Compound; Space group; Method; Remark; Energy of mixing from Y3PdAg2 and Y3PdLi2 in the P4/mmm structure [meV/atom]
tetragonal Y₆Pd₂Li₃Ag; I4mm, no. 107; SCAN; doubtful: it includes the strain energy of another functional's geometry; -18.50